hydrogenated amorphous silicon carbonitride (SiCN:H) with 21% H (modelled as Si46N32C26H28), reaction Si-H + H2 → Si-H + H2 of one molecule with one Si-H bond, at one 1.49 Å bond picked as typical, with the attacked Si bonded to 1 H, 2 N and 1 C, and the leaving H to 1 Si by transition-state theory on r2SCAN+rVV10 (remark: not checked against measurements; the glass is a bond-switching model; other bonds change too; no tunnelling or back reaction) -> log10 of the frequency factor in s⁻¹ at 25 °C, zero-point term included 9.8, log10 of the frequency factor in s⁻¹ at 400 °C, zero-point term included 9.6, log10 of the frequency factor in s⁻¹ at 900 °C, zero-point term included 9.4
amorphous GeSe2 network, reaction Se-Se + HCl → Se-Cl + H-Se of one molecule with one Se-Se bond, at one 2.4 Å bond picked for a low transition state, with the attacked Se bonded to 1 Ge and 1 Se, and the leaving Se to 1 Ge and 1 Se at an angle of 94° to the bond by transition-state theory on r2SCAN+rVV10 (remark: not checked against measurements; a learned potential made the glass; the highest of 2 saddles; rough, as the saddle's unstable mode wasn't resolved; no tunnelling or back reaction) -> log10 of the frequency factor in s⁻¹ at 900 °C, zero-point term included 12.9
amorphous organosilica (SiCOH) with a quarter of its siloxane linkages replaced by Si-CH2-Si (represented by Si32C16O48H32), reaction Si-C + CH3OH → Si-OCH3 + H-C of one molecule with one Si-C bond, for one representative 1.88 Å Si–C bond, attacked Si coordinated by 2 O and 2 C, leaving C by 2 H and 2 Si, at 107°, 108° and 118° to the breaking bond by transition-state theory on r2SCAN+rVV10 (remark: not checked against measurements; the glass is a bond-switching model; no tunnelling or back reaction) -> log10 of the frequency factor in s⁻¹ at 25 °C, zero-point term included 13.6, log10(k/s⁻¹) at 400 °C, with the molecule already next to the bond -6.0, log₁₀ k_eff (effective rate per bond in s⁻¹, equilibrium with 1 bar gas, 400 °C) -9.2, log10 of the frequency factor in s⁻¹ at 400 °C, zero-point term included 12.4, log10(k/s⁻¹) at 900 °C, with the molecule already next to the bond 1.5, log₁₀ k_eff (effective rate per bond in s⁻¹, equilibrium with 1 bar gas, 900 °C) -3.2
SiCO glass without hydrogen (carbon content 9 at.%, represented by Si42C10O64), reaction Si-O + HBr → Si-Br + H-O of one molecule with one Si-O bond, scission of a representative 1.63 Å bond, with 4 O around the attacked silicon and 2 Si subtending 134° at the leaving oxygen by transition-state theory on r2SCAN+rVV10 (remark: not checked against measurements; the glass is a bond-switching model; the attacked bond doesn't fully break; no tunnelling or back reaction) -> log10 of the frequency factor in s⁻¹ at 900 °C, zero-point term included 11.4